Computed values

| crystal | space group | system | functional | remark | result |
|---|---|---|---|---|---|
| a-InGaZnO4 at a low density of 5.53 g/cm³ | - | Zn atom (bonded to 4 O; 3.76 Å from the defect) at an O vacancy (charge 0; the missing O was bonded to 3 In and 1 Zn; nearest metals In at 1.7 Å, Zn at 2.0 Å, In at 2.5 Å, In at 2.9 Å and In at 2.9 Å) | r2SCAN | not checked against measurements; a learned potential made the glass; with the core hole its sign may differ | ΔEB(Zn 1s, initial state) with respect to the pristine-film Zn average 0.09 eV; initial-state Zn 1s core-level shift (CLS) from the same atom's binding energy in the pristine structure -0.13 eV |
| α-cristobalite SiO2(101) with 4.9 Q³ silanols/nm² | - | C atom (in a molecule with no bond to the surface; bonded to H and 2 C; one of 4 alike) of intact adsorbed benzotriazole, surface concentration Γ = 0.61 nm⁻² | HSE06 ΔSCF on r2SCAN+rVV10 geometries | not checked against measurements | core-level C 1s binding-energy shift (relative to C bonded to H and 2 C in gaseous benzotriazole, 1.38 and 1.41 Å from its heavy neighbours) -0.04 eV |
| monoclinic HfO2 | - | Pd replacing Hf, net spin moment: 0 μB for charge -2, 1 μB for charge -3 | HISS | the host also self-traps holes; such values missed their lab check | PL band width W(0 K) for hole capture by the -3 state 0.62 eV |
| Cl at the Σ9 (221)[1-10] symmetric tilt boundary in body-centred cubic Mo | - | substitutional at Mo site, 1.12 solute atoms/nm² | LAK + Landauer transport | the same calculation in r2SCAN missed its lab check on pure metals' clean boundaries; may not be converged | solute-induced increase in specific grain boundary resistance 0.088 fΩ m²; resistance-area product 1.03 fΩ m²; mean electron reflection probability 54.3 %; area-normalised Landauer conductance, G/A 0.5262 ×10¹⁵ S/m² |
| cubic Si | Fd-3m, #227 | under uniaxial compression along [110], all other stress components relaxed | r2SCAN | - | change in volume when compressed to 0.8% strain -0.5 %; change in volume when compressed to 2% strain -1.2 %; change in volume when compressed to 4% strain -2.5 %; change in volume when compressed to 6% strain -3.8 %; change in volume when compressed to 8% strain -5.1 %; change in volume when compressed to 10% strain -6.4 % |
| bare Cu(111) | - | C atom (bonded to N and 2 C; C-N 1.36 Å, C-C 1.39 to 1.41 Å) of intact adsorbed benzotriazole, coverage 1.14 per nm² | PBEsol ΔSCF on r2SCAN+rVV10 geometries | its lab check passed, but had no case like this | C 1s core-electron binding energy (CEBE) from EF on a scale anchored to one measured line 286.27 eV |
| pseudomorphic Al0.25Ga0.75N/GaN(0001) | - | N atom (bonded to 4 Ga at 1.91 to 1.97 Å; 2.4 Å from the defect's centre; 6.1 Å into the GaN from the interface at the N face (000-1) of GaN) at interstitial H (charge -1; 5.5 Å into the GaN from the interface at the Ga face (0001) of GaN) in a stack | r2SCAN ΔSCF on HSE06 geometries | atoms' shifts narrowly missed their lab check; one small model of the interface; the alloy is an ordered stand-in | N 1s binding energy shift with respect to the same atom without the defect -0.79 eV |
| the gas-phase ion-pair formation e⁻ + TiH2F2 → TiH2F⁺ (rearranged) + F⁻ + e⁻ | - | - | CCSD(T)//ωB97X-D3(BJ) | not checked against measurements | thermodynamic threshold energy at 0 K 10.54 eV |